DFT results

indium aluminum oxide InAlO₃ [R3c, rhombohedral]
functional: r2SCAN
atomic volume: 10.2 Å³ per atom

SiO2 [Cc], (010) surface, 12.8 Å film
functional: LDA
surface energy γ: 1.98 J/m2
measured: SiO2 (phase not stated): mean surface energy = 0.287 J/m² (surface free energy in vacuo)

Fe2B [I4/mcm], (101) surface, 7.9 Å film
functional: LDA
electronic density of states near the Fermi level (within about 0.2 eV): 1.007 states/eV per atom
spin polarization around the Fermi energy: -8.55 %
max. atomic spin moment ms: 2.255 μ_B

ZrSe2 [P21/c], N substituting for Se (4-fold site), 1 in 16
functional: r2SCAN
lattice parameter a: 6.498 Å
b lattice parameter: 6.623 Å
lattice parameter c: 6.611 Å
average nearest-neighbor distance at the 4-coordinate dopant site: 2.291 Å
per-atom volume change ΔV/V0: -1.849 %

ordered Cd₀.₂₅Zn₀.₇₅S [P3m1, trigonal], neutral vacant zinc site (site 2 of 3), 32-atom cell
functional: PBEsol
mean outward relaxation of the nearest neighbours around the defect: -0.075 Å
maximum change in position of a host atom: 0.234 Å

Si₅Ge₂C [P4̄2m, tetragonal]
functional: PET-OMAD-S (machine-learned potential)
atomic volume: 17.7 Å³ per atom

BiSb3Se3Te3 [Cm]
functional: PBE+D3(BJ)
mean interlayer distance: 9.749 Å

Ru₂CoAl₃ intermetallic [Cmmm, orthorhombic]
functional: rev-vdW-DF2
electronic density of states near the Fermi level (within about 0.2 eV): 0.732 states/eV per atom

Ta2Si [I4/mcm], Ni substituting for Si, 1 in 8
functional: PBEsol
electronic density of states near the Fermi level (within about 0.4 eV): 0.574 states/eV per atom

HfSiTe₄ [Cmc2₁, orthorhombic]
functional: PET-MAD-S 1.6 (machine-learned potential)
E_form: -0.50 eV/atom

ordered In₀.₇₅Ga₀.₂₅Se₀.₇₅S₀.₂₅ [P3m1, trigonal], neutral gallium-on-sulfur antisite defect, 32-atom cell
functional: PBE+D3(BJ)
remark: doubtful: the moment doesn't fit the electron count, so bands are partly filled on this k-mesh
net spin magnetic moment per cell: 0.778 μ_B
max. atomic spin moment ms: 0.104 μ_B

ordered GaTe₀.₂₅Se₀.₂₅S₀.₅ [P3m1, trigonal]
functional: r²SCAN+D3(BJ)
calculated largest energy gap near the Fermi level: 0.814 eV
calculated HOMO-LUMO gap: 0.814 eV